Simulation summary

Task: estimate the AMSET without the carriers' screening of phonons (r²SCAN's bands fitted to HSE06's, with spin-orbit coupling) result for orthorhombic NaP5 (Pnma, no. 62).
Answer: hole mobility at 600 K (AMSET) 5 cm²/Vs, p-type PF_max (AMSET, 600 K) 5.6 μW/(cm K²), thermoelectric power from AMSET for 10¹⁹ holes/cm³ at 600 K 453 μV/K, figure of merit zT at 600 K and optimal hole doping, using an assumed value of κ_l 0.30, AMSET hole mobility along the second-best axis at 600 K 5 cm²/Vs and 1/τ_POP (holes, pure crystal, 600 K) 429.7 per ps

Task: estimate the AMSET without the carriers' screening of phonons (r²SCAN's bands fitted to HSE06's, with spin-orbit coupling) result for monoclinic ZnAl2Se2S2 (C2, no. 5).
Answer: hole mobility at 600 K (AMSET) 5 cm²/Vs, p-type PF_max (AMSET, 600 K) 9.4 μW/(cm K²), thermoelectric power from AMSET for 10¹⁹ holes/cm³ at 600 K 517 μV/K, figure of merit zT at 600 K and optimal hole doping, using an assumed value of κ_l 0.45, AMSET hole mobility along the second-best axis at 600 K 2 cm²/Vs and 1/τ_POP (holes, pure crystal, 600 K) 295.9 per ps

Q: What does AMSET without the carriers' screening of phonons (r²SCAN's bands fitted to HSE06's, with spin-orbit coupling) give for chalcopyrite AgGaSe2 (I-42d)?
A: The hole mobility at 600 K (AMSET) is 17 cm²/Vs, the p-type PF_max (AMSET, 600 K) is 9.7 μW/(cm K²), the thermoelectric power from AMSET for 10¹⁹ holes/cm³ at 600 K is 376 μV/K, the figure of merit zT at 600 K and optimal hole doping, using an assumed value of κ_l is 0.37, the AMSET hole mobility along the second-best axis at 600 K is 15 cm²/Vs and the 1/τ_POP (holes, pure crystal, 600 K) is 127.8 per ps.

Task: estimate the AMSET without the carriers' screening of phonons (r²SCAN's bands fitted to HSE06's, with spin-orbit coupling) result for rock-salt magnesium selenide (Fm-3m, no. 225).
Answer: hole mobility at 600 K (AMSET) 5 cm²/Vs, p-type PF_max (AMSET, 600 K) 8.6 μW/(cm K²), thermoelectric power from AMSET for 10¹⁹ holes/cm³ at 600 K 446 μV/K, figure of merit zT at 600 K and optimal hole doping, using an assumed value of κ_l 0.34, AMSET hole mobility along the second-best axis at 600 K 5 cm²/Vs and 1/τ_POP (holes, pure crystal, 600 K) 326.0 per ps

Task: estimate the AMSET without the carriers' screening of phonons (r²SCAN's bands fitted to HSE06's, with spin-orbit coupling) result for ZrGeTe4 (Cmc21).
Answer: hole mobility at 600 K (AMSET) 63 cm²/Vs, p-type PF_max (AMSET, 600 K) 16.3 μW/(cm K²), thermoelectric power from AMSET for 10¹⁹ holes/cm³ at 600 K 305 μV/K, figure of merit zT at 600 K and optimal hole doping, using an assumed value of κ_l 0.52, AMSET hole mobility along the second-best axis at 600 K 69 cm²/Vs and 1/τ_POP (holes, pure crystal, 600 K) 49.9 per ps

Task: estimate the AMSET without the carriers' screening of phonons (r²SCAN's bands fitted to HSE06's, with spin-orbit coupling) result for half-Heusler ScRhTe.
Answer: hole mobility at 600 K (AMSET) 133 cm²/Vs, p-type PF_max (AMSET, 600 K) 30.9 μW/(cm K²), thermoelectric power from AMSET for 10¹⁹ holes/cm³ at 600 K 308 μV/K, figure of merit zT at 600 K and optimal hole doping, using an assumed value of κ_l 0.86, AMSET hole mobility along the second-best axis at 600 K 133 cm²/Vs and 1/τ_POP (holes, pure crystal, 600 K) 40.5 per ps

Q: What does AMSET without the carriers' screening of phonons (r²SCAN's bands fitted to HSE06's, with spin-orbit coupling) give for tetragonal NaZn2InTe4 (I-42m, no. 121)?
A: The hole mobility at 600 K (AMSET) is 18 cm²/Vs, the p-type PF_max (AMSET, 600 K) is 10.3 μW/(cm K²), the thermoelectric power from AMSET for 10¹⁹ holes/cm³ at 600 K is 393 μV/K, the figure of merit zT at 600 K and optimal hole doping, using an assumed value of κ_l is 0.46, the AMSET hole mobility along the second-best axis at 600 K is 17 cm²/Vs and the 1/τ_POP (holes, pure crystal, 600 K) is 126.8 per ps.

Q: What does AMSET without the carriers' screening of phonons (r²SCAN's bands fitted to HSE06's, with spin-orbit coupling) give for tetragonal BaSr3Bi2O (I4mm, no. 107)?
A: The hole mobility at 600 K (AMSET) is 44 cm²/Vs, the p-type PF_max (AMSET, 600 K) is 5.0 μW/(cm K²), the thermoelectric power from AMSET for 10¹⁹ holes/cm³ at 600 K is 259 μV/K, the figure of merit zT at 600 K and optimal hole doping, using an assumed value of κ_l is 0.27, the AMSET hole mobility along the second-best axis at 600 K is 66 cm²/Vs and the 1/τ_POP (holes, pure crystal, 600 K) is 158.8 per ps.

Task: estimate the AMSET without the carriers' screening of phonons (r²SCAN's bands fitted to HSE06's, with spin-orbit coupling) result for tetragonal KAuSe2 (P4/mbm, no. 127).
Answer: hole mobility at 600 K (AMSET) 5 cm²/Vs, p-type PF_max (AMSET, 600 K) 7.7 μW/(cm K²), thermoelectric power from AMSET for 10¹⁹ holes/cm³ at 600 K 490 μV/K, figure of merit zT at 600 K and optimal hole doping, using an assumed value of κ_l 0.35, AMSET hole mobility along the second-best axis at 600 K 6 cm²/Vs and 1/τ_POP (holes, pure crystal, 600 K) 225.1 per ps

Task: estimate the AMSET without the carriers' screening of phonons (r²SCAN's bands fitted to HSE06's, with spin-orbit coupling) result for tetragonal BeCdGe2P4 (I-4, no. 82).
Answer: hole mobility at 600 K (AMSET) 123 cm²/Vs, p-type PF_max (AMSET, 600 K) 42.7 μW/(cm K²), thermoelectric power from AMSET for 10¹⁹ holes/cm³ at 600 K 390 μV/K, figure of merit zT at 600 K and optimal hole doping, using an assumed value of κ_l 1.21, AMSET hole mobility along the second-best axis at 600 K 126 cm²/Vs and 1/τ_POP (holes, pure crystal, 600 K) 26.5 per ps

Q: What does AMSET without the carriers' screening of phonons (r²SCAN's bands fitted to HSE06's, with spin-orbit coupling) give for tetragonal LiZn2InS4 (I-42m, no. 121)?
A: The hole mobility at 600 K (AMSET) is 7 cm²/Vs, the p-type PF_max (AMSET, 600 K) is 15.4 μW/(cm K²), the thermoelectric power from AMSET for 10¹⁹ holes/cm³ at 600 K is 491 μV/K, the figure of merit zT at 600 K and optimal hole doping, using an assumed value of κ_l is 0.55, the AMSET hole mobility along the second-best axis at 600 K is 7 cm²/Vs and the 1/τ_POP (holes, pure crystal, 600 K) is 229.3 per ps.

Task: estimate the AMSET without the carriers' screening of phonons (r²SCAN's bands fitted to HSE06's, with spin-orbit coupling) result for RbK2Ag3As2 (R-3m).
Answer: hole mobility at 600 K (AMSET) 8 cm²/Vs, p-type PF_max (AMSET, 600 K) 7.9 μW/(cm K²), thermoelectric power from AMSET for 10¹⁹ holes/cm³ at 600 K 395 μV/K, figure of merit zT at 600 K and optimal hole doping, using an assumed value of κ_l 0.29, AMSET hole mobility along the second-best axis at 600 K 9 cm²/Vs and 1/τ_POP (holes, pure crystal, 600 K) 232.8 per ps

Task: estimate the AMSET without the carriers' screening of phonons (r²SCAN's bands fitted to HSE06's, with spin-orbit coupling) result for rhombohedral CdGaSbTe (R3m, no. 160).
Answer: hole mobility at 600 K (AMSET) 128 cm²/Vs, p-type PF_max (AMSET, 600 K) 21.5 μW/(cm K²), thermoelectric power from AMSET for 10¹⁹ holes/cm³ at 600 K 290 μV/K, figure of merit zT at 600 K and optimal hole doping, using an assumed value of κ_l 0.64, AMSET hole mobility along the second-best axis at 600 K 165 cm²/Vs and 1/τ_POP (holes, pure crystal, 600 K) 36.0 per ps

Q: What does AMSET without the carriers' screening of phonons (r²SCAN's bands fitted to HSE06's, with spin-orbit coupling) give for Zn2TeS (Cm)?
A: The hole mobility at 600 K (AMSET) is 20 cm²/Vs, the p-type PF_max (AMSET, 600 K) is 11.2 μW/(cm K²), the thermoelectric power from AMSET for 10¹⁹ holes/cm³ at 600 K is 394 μV/K, the figure of merit zT at 600 K and optimal hole doping, using an assumed value of κ_l is 0.49, the AMSET hole mobility along the second-best axis at 600 K is 7 cm²/Vs and the 1/τ_POP (holes, pure crystal, 600 K) is 154.4 per ps.

Task: estimate the AMSET without the carriers' screening of phonons (r²SCAN's bands fitted to HSE06's, with spin-orbit coupling) result for monoclinic TlCuPSe3 (P21/c, no. 14).
Answer: hole mobility at 600 K (AMSET) 1 cm²/Vs, p-type PF_max (AMSET, 600 K) 2.1 μW/(cm K²), thermoelectric power from AMSET for 10¹⁹ holes/cm³ at 600 K 459 μV/K, figure of merit zT at 600 K and optimal hole doping, using an assumed value of κ_l 0.12, AMSET hole mobility along the second-best axis at 600 K 1 cm²/Vs and 1/τ_POP (holes, pure crystal, 600 K) 638.9 per ps

Q: What does AMSET without the carriers' screening of phonons (r²SCAN's bands fitted to HSE06's, with spin-orbit coupling) give for rhombohedral Bi3InS6 (R3m, no. 160)?
A: The hole mobility at 600 K (AMSET) is 7 cm²/Vs, the p-type PF_max (AMSET, 600 K) is 2.1 μW/(cm K²), the thermoelectric power from AMSET for 10¹⁹ holes/cm³ at 600 K is 333 μV/K, the figure of merit zT at 600 K and optimal hole doping, using an assumed value of κ_l is 0.12, the AMSET hole mobility along the second-best axis at 600 K is 8 cm²/Vs and the 1/τ_POP (holes, pure crystal, 600 K) is 229.2 per ps.

Task: estimate the AMSET without the carriers' screening of phonons (r²SCAN's bands fitted to HSE06's, with spin-orbit coupling) result for monoclinic TlYP2Se6 (P21, no. 4).
Answer: hole mobility at 600 K (AMSET) 5 cm²/Vs, p-type PF_max (AMSET, 600 K) 3.1 μW/(cm K²), thermoelectric power from AMSET for 10¹⁹ holes/cm³ at 600 K 401 μV/K, figure of merit zT at 600 K and optimal hole doping, using an assumed value of κ_l 0.17, AMSET hole mobility along the second-best axis at 600 K 4 cm²/Vs and 1/τ_POP (holes, pure crystal, 600 K) 295.7 per ps

Q: What does AMSET without the carriers' screening of phonons (r²SCAN's bands fitted to HSE06's, with spin-orbit coupling) give for orthorhombic Li2PdO2 (Immm, no. 71)?
A: The hole mobility at 600 K (AMSET) is 4 cm²/Vs, the p-type PF_max (AMSET, 600 K) is 9.7 μW/(cm K²), the thermoelectric power from AMSET for 10¹⁹ holes/cm³ at 600 K is 545 μV/K, the figure of merit zT at 600 K and optimal hole doping, using an assumed value of κ_l is 0.46, the AMSET hole mobility along the second-best axis at 600 K is 3 cm²/Vs and the 1/τ_POP (holes, pure crystal, 600 K) is 245.3 per ps.

Task: estimate the AMSET without the carriers' screening of phonons (r²SCAN's bands fitted to HSE06's, with spin-orbit coupling) result for monoclinic Sr3GeBr2 (C2/m, no. 12) (temperature: 600, bands: hse06, carriers: holes, doping: 19).
Answer: hole mobility at 600 K (AMSET) 2 cm²/Vs, AMSET hole mobility along the second-best axis at 600 K 3 cm²/Vs, relative contribution of polar optical phonons to hole scattering in the pure crystal at 600 K 99 %, 1/τ_POP (holes, pure crystal, 600 K) 520.3 per ps, AMSET-calculated mobility at 600 K for a hole concentration of 10¹⁹ cm⁻³ 2 cm²/Vs and σ (p = 10¹⁹ cm⁻³, 600 K, AMSET) 4 S/cm

Task: estimate the AMSET without the carriers' screening of phonons (r²SCAN's bands fitted to HSE06's, with spin-orbit coupling) result for Cd4SiSe6 (Cc).
Answer: hole mobility at 600 K (AMSET) 4 cm²/Vs, p-type PF_max (AMSET, 600 K) 6.1 μW/(cm K²), thermoelectric power from AMSET for 10¹⁹ holes/cm³ at 600 K 459 μV/K, figure of merit zT at 600 K and optimal hole doping, using an assumed value of κ_l 0.28, AMSET hole mobility along the second-best axis at 600 K 4 cm²/Vs and 1/τ_POP (holes, pure crystal, 600 K) 325.1 per ps

Task: estimate the AMSET without the carriers' screening of phonons (r²SCAN's bands fitted to HSE06's, with spin-orbit coupling) result for monoclinic Mg2CdTe3 (Cc, no. 9).
Answer: hole mobility at 600 K (AMSET) 11 cm²/Vs, p-type PF_max (AMSET, 600 K) 8.8 μW/(cm K²), thermoelectric power from AMSET for 10¹⁹ holes/cm³ at 600 K 421 μV/K, figure of merit zT at 600 K and optimal hole doping, using an assumed value of κ_l 0.40, AMSET hole mobility along the second-best axis at 600 K 11 cm²/Vs and 1/τ_POP (holes, pure crystal, 600 K) 172.6 per ps

Q: What does AMSET without the carriers' screening of phonons (r²SCAN's bands fitted to HSE06's, with spin-orbit coupling) give for Bi2Se2S (R-3m)?
A: The hole mobility at 600 K (AMSET) is 31 cm²/Vs, the p-type PF_max (AMSET, 600 K) is 10.1 μW/(cm K²), the thermoelectric power from AMSET for 10¹⁹ holes/cm³ at 600 K is 241 μV/K, the figure of merit zT at 600 K and optimal hole doping, using an assumed value of κ_l is 0.31, the AMSET hole mobility along the second-best axis at 600 K is 37 cm²/Vs and the 1/τ_POP (holes, pure crystal, 600 K) is 140.8 per ps.

Q: What does AMSET without the carriers' screening of phonons (r²SCAN's bands fitted to HSE06's, with spin-orbit coupling) give for tetragonal Al2GeTe (I-42d, no. 122)?
A: The hole mobility at 600 K (AMSET) is 68 cm²/Vs, the p-type PF_max (AMSET, 600 K) is 29.8 μW/(cm K²), the thermoelectric power from AMSET for 10¹⁹ holes/cm³ at 600 K is 375 μV/K, the figure of merit zT at 600 K and optimal hole doping, using an assumed value of κ_l is 0.86, the AMSET hole mobility along the second-best axis at 600 K is 73 cm²/Vs and the 1/τ_POP (holes, pure crystal, 600 K) is 42.1 per ps.

Task: estimate the AMSET without the carriers' screening of phonons (r²SCAN's bands fitted to HSE06's, with spin-orbit coupling) result for orthorhombic Cu3TaTe2Se2 (Cmm2, no. 35).
Answer: hole mobility at 600 K (AMSET) 274 cm²/Vs, p-type PF_max (AMSET, 600 K) 22.1 μW/(cm K²), thermoelectric power from AMSET for 10¹⁹ holes/cm³ at 600 K 312 μV/K, figure of merit zT at 600 K and optimal hole doping, using an assumed value of κ_l 0.94, AMSET hole mobility along the second-best axis at 600 K 235 cm²/Vs and 1/τ_POP (holes, pure crystal, 600 K) 11.1 per ps

Q: What does AMSET without the carriers' screening of phonons (r²SCAN's bands fitted to HSE06's, with spin-orbit coupling) give for orthorhombic Sr5Sn2P6 (Pbam, no. 55)?
A: The hole mobility at 600 K (AMSET) is 15 cm²/Vs, the p-type PF_max (AMSET, 600 K) is 8.3 μW/(cm K²), the thermoelectric power from AMSET for 10¹⁹ holes/cm³ at 600 K is 403 μV/K, the figure of merit zT at 600 K and optimal hole doping, using an assumed value of κ_l is 0.43, the AMSET hole mobility along the second-best axis at 600 K is 4 cm²/Vs and the 1/τ_POP (holes, pure crystal, 600 K) is 167.6 per ps.

Task: estimate the AMSET without the carriers' screening of phonons (r²SCAN's bands fitted to HSE06's, with spin-orbit coupling) result for orthorhombic Mg2PN3 (Cmc21, no. 36).
Answer: hole mobility at 600 K (AMSET) 6 cm²/Vs, p-type PF_max (AMSET, 600 K) 5.4 μW/(cm K²), thermoelectric power from AMSET for 10¹⁹ holes/cm³ at 600 K 446 μV/K, figure of merit zT at 600 K and optimal hole doping, using an assumed value of κ_l 0.27, AMSET hole mobility along the second-best axis at 600 K 4 cm²/Vs and 1/τ_POP (holes, pure crystal, 600 K) 185.5 per ps

Q: What does AMSET without the carriers' screening of phonons (r²SCAN's bands fitted to HSE06's, with spin-orbit coupling) give for chalcopyrite BeGeP2?
A: The hole mobility at 600 K (AMSET) is 142 cm²/Vs, the p-type PF_max (AMSET, 600 K) is 61.7 μW/(cm K²), the thermoelectric power from AMSET for 10¹⁹ holes/cm³ at 600 K is 423 μV/K, the figure of merit zT at 600 K and optimal hole doping, using an assumed value of κ_l is 1.51, the AMSET hole mobility along the second-best axis at 600 K is 144 cm²/Vs and the 1/τ_POP (holes, pure crystal, 600 K) is 23.7 per ps.

Q: What does AMSET without the carriers' screening of phonons (r²SCAN's bands fitted to HSE06's, with spin-orbit coupling) give for NaMg(SO4)F·2H2O (P21/m)?
A: The hole mobility at 600 K (AMSET) is 0.0 cm²/Vs, the p-type PF_max (AMSET, 600 K) is 0.2 μW/(cm K²), the thermoelectric power from AMSET for 10¹⁹ holes/cm³ at 600 K is 582 μV/K, the figure of merit zT at 600 K and optimal hole doping, using an assumed value of κ_l is 0.01, the AMSET hole mobility along the second-best axis at 600 K is 0.0 cm²/Vs and the 1/τ_POP (holes, pure crystal, 600 K) is 1578.8 per ps.

Q: What does AMSET without the carriers' screening of phonons (r²SCAN's bands fitted to HSE06's, with spin-orbit coupling) give for cubic Cd4TeSe3 (P-43m, no. 215)?
A: The hole mobility at 600 K (AMSET) is 14 cm²/Vs, the p-type PF_max (AMSET, 600 K) is 9.0 μW/(cm K²), the thermoelectric power from AMSET for 10¹⁹ holes/cm³ at 600 K is 399 μV/K, the figure of merit zT at 600 K and optimal hole doping, using an assumed value of κ_l is 0.40, the AMSET hole mobility along the second-best axis at 600 K is 14 cm²/Vs and the 1/τ_POP (holes, pure crystal, 600 K) is 161.6 per ps.

Q: What does AMSET without the carriers' screening of phonons (r²SCAN's bands fitted to HSE06's, with spin-orbit coupling) give for wurtzite-derived orthorhombic zinc tin nitride (Pna21, no. 33)?
A: The hole mobility at 600 K (AMSET) is 11 cm²/Vs, the p-type PF_max (AMSET, 600 K) is 17.6 μW/(cm K²), the thermoelectric power from AMSET for 10¹⁹ holes/cm³ at 600 K is 475 μV/K, the figure of merit zT at 600 K and optimal hole doping, using an assumed value of κ_l is 0.65, the AMSET hole mobility along the second-best axis at 600 K is 10 cm²/Vs and the 1/τ_POP (holes, pure crystal, 600 K) is 103.6 per ps.

Task: estimate the AMSET without the carriers' screening of phonons (r²SCAN's bands fitted to HSE06's, with spin-orbit coupling) result for monoclinic AgGaTeS (Cc, no. 9).
Answer: hole mobility at 600 K (AMSET) 23 cm²/Vs, p-type PF_max (AMSET, 600 K) 5.4 μW/(cm K²), thermoelectric power from AMSET for 10¹⁹ holes/cm³ at 600 K 327 μV/K, figure of merit zT at 600 K and optimal hole doping, using an assumed value of κ_l 0.25, AMSET hole mobility along the second-best axis at 600 K 16 cm²/Vs and 1/τ_POP (holes, pure crystal, 600 K) 104.7 per ps

Task: estimate the AMSET without the carriers' screening of phonons (r²SCAN's bands fitted to HSE06's, with spin-orbit coupling) result for orthorhombic Lu2SeS2 (Immm, no. 71).
Answer: hole mobility at 600 K (AMSET) 9 cm²/Vs, p-type PF_max (AMSET, 600 K) 6.9 μW/(cm K²), thermoelectric power from AMSET for 10¹⁹ holes/cm³ at 600 K 401 μV/K, figure of merit zT at 600 K and optimal hole doping, using an assumed value of κ_l 0.33, AMSET hole mobility along the second-best axis at 600 K 10 cm²/Vs and 1/τ_POP (holes, pure crystal, 600 K) 284.7 per ps